single Zr adatom on bare CoSi2(111), ending in a Si-Co-Si trilayer by rev-vdW-DF2 (remark: the same calculation in r2SCAN+rVV10 missed its lab check on metal adatoms) → adatom binding energy relative to the free atom (negative = bound) -7.512 eV
single Co adatom on Cu(111) with Ti in a quarter of its top layer by r2SCAN+rVV10 (remark: this method missed its lab check on metal adatoms; the adatom is metastable, as it's lower once it enters or rearranges the surface; functionals disagree on its spin; the added element's arrangement is assumed) → adatom binding energy relative to the free atom (negative = bound) -3.373 eV
single Ti atom adsorbed on the Rh(111) surface at a biaxial tensile strain of 1.5% by RPBE (remark: the same calculation in r2SCAN+rVV10 missed its lab check on metal adatoms) → adatom binding energy relative to the free atom (negative = bound) -5.992 eV
Cr/Cl/Si(100)-(2×1) (single Cr adatom, one Cl per dimer atom) by r2SCAN+rVV10 (remark: this method missed its lab check on metal adatoms; the adatom is metastable, as it's lower once it enters or rearranges the surface; may depend on the cell and k-mesh) → adatom binding energy relative to the free atom (negative = bound) -1.944 eV